When interstitial Os in Ni3Si in Pm-3m is calculated with RPBE on r2SCAN geometries (remark: not checked against measurements; it pushes an atom of Ni off its site), the E_sol(Os) vs. bulk Os is 4.28 eV.